GGA-PBEsol run on Pt [Fm3̄m, no. 225], step along [011] on the (100) surface, no reconstruction, monolayer-high, from the (3 1̄ 1) vicinal surface with 4.2 Å wide terraces finished: lowering of the step energy by relaxation (per period) = 115 meV, number of missing neighbours per period (within 3.32 Å, beyond the terraces') = 1, step period = 2.77 Å, step height = 1.96 Å
GGA-PBEsol run on Ni [Fm3̄m, no. 225], step along [011] on the (100) surface, no reconstruction, monolayer-high, from the (5 1̄ 1) vicinal surface with 6.1 Å wide terraces finished: lowering of the step energy by relaxation (per period) = 37 meV, number of missing neighbours per period (within 2.94 Å, beyond the terraces') = 1, step period = 2.45 Å, step height = 1.73 Å
GGA-PBEsol run on Ir [Fm-3m], step along [1-10] on the (110) surface, unreconstructed, one layer high, from the vicinal (3 3 -1) surface with terraces 5.8 Å wide finished: lowering of the step energy by relaxation (per period) = 6 meV, number of missing neighbours per period (within 3.25 Å, beyond the terraces') = 0.00, step period = 2.71 Å, step height = 1.36 Å
GGA-PBEsol run on TiN [Fm-3m], A step (close-packed, with a square microfacet) on the Ti-ended (111) surface, unreconstructed, one layer high, from the vicinal (335) surface with terraces 9.5 Å wide, lowest-energy edge termination in PBEsol at midway chemical potentials, whose least coordinated atom is N with 3 neighbours, with 1.3 more N atoms per period than the crystal and its terraces would have finished: lowering of the step energy by relaxation (per period) = 954 meV, number of missing neighbours per period (within 2.53 Å, beyond the terraces') = 0.00, step period = 2.98 Å, step height = 2.43 Å